Sn3ZnO4 (Fmm2)
functional: LDA+U
remark: doubtful: it includes the strain energy of another functional's geometry
E_rel (reference: Pmm2 ordering, 35% unlike pairs): -8.452 meV per atom